{"compound": "RbCrVS3", "space_group": "P21/m", "method": "HSE", "calculated minimum vertical gap between the valence and conduction bands [eV]": 0.87}
{"compound": "Ta5Nb4Pd", "space_group": "P4/mmm", "method": "r²SCAN", "DOS at the Fermi level (SOC included) [per eV per atom]": 1.04}
{"compound": "Pd6P", "space_group": "P21/c", "method": "r²SCAN", "partial DOS of Pd 4d states at EF per eV and Pd atom": 0.36, "partial DOS of P 3p states at EF per eV and P atom": 0.37}
{"compound": "Ru4MgSc5", "space_group": "P4/mmm, tetragonal", "method": "r²SCAN", "shear modulus μ [GPa]": 47.6, "elastic modulus [GPa]": 123, "Poisson coefficient": 0.30, "ρ [g/cm^3]": 6.08, "B [GPa]": 96.4, "AU": 0.57}
{"compound": "Ga2Zn7Ag3", "space_group": "P2/m, monoclinic", "method": "r²SCAN", "partial DOS of Ag 4d states at EF per eV and Ag atom": 0.043, "partial DOS of Zn 3d states at EF per eV and Zn atom": 0.006, "partial DOS of Ga 4s states at EF per eV and Ga atom": 0.084, "partial DOS of Ga 4p states at EF per eV and Ga atom": 0.36}
{"compound": "BaBOF3", "space_group": "P21/c, monoclinic", "method": "r²SCAN", "average Bader volume of Ba [Å3]": 23.1, "average Bader volume of B [Å3]": 1.1, "average Bader volume of O [Å3]": 13.5, "average Bader volume of F [Å3]": 13.4}
{"compound": "Cs2SrUSe4", "space_group": "P2/m", "method": "r2SCAN+rVV10", "hole effective mass along b [m_0]": 0.70}
{"compound": "monazite-type CaSO4", "space_group": "P21/c", "method": "r2SCAN shifted to the HSE06 gap", "refractive index at 589 nm for light polarized along b": 1.66, "589 nm index of refraction with vibration direction nearly normal to (001)": 1.67, "refractive index at 589 nm in a direction 3° from the a axis": 1.69, "measured": "CaSO4 (γ (soluble anhydrite), P6222): refractive index 1.501 (at 589 nm, in the basal plane)"}
{"compound": "Sr2Y4Sb3N2", "space_group": "I4/mmm", "method": "r2SCAN+rVV10", "elastic modulus c11 [GPa]": 146, "elastic modulus c12 [GPa]": 58.4, "elastic modulus c13 [GPa]": 28.6, "elastic modulus c33 [GPa]": 111, "elastic modulus c44 [GPa]": 32.2, "elastic modulus c66 [GPa]": 70.7}
{"compound": "GaCaSr2", "space_group": "I-4, tetragonal", "method": "r²SCAN", "partial DOS of Sr 4d states at EF per eV and Sr atom": 0.44, "partial DOS of Ca 3d states at EF per eV and Ca atom": 0.30, "partial DOS of Ga 4s states at EF per eV and Ga atom": 0.010, "partial DOS of Ga 4p states at EF per eV and Ga atom": 0.57}
{"compound": "V4MnS8", "space_group": "P63/mmc, hexagonal", "method": "r²SCAN", "elastic modulus c11 [GPa]": 173, "elastic modulus c12 [GPa]": 38.3, "elastic modulus c13 [GPa]": 20.7, "elastic modulus c33 [GPa]": 76.0, "elastic modulus c44 [GPa]": 32.3}
{"compound": "AuBr2", "space_group": "P-1, triclinic", "method": "r2SCAN+rVV10", "effective electron mass at 14° to the [01−1] direction [m_0]": 0.72, "effective electron mass at 15° to the [011] direction [m_0]": 1.4, "me* at 13° from the (100) plane normal [m_0]": 3.4}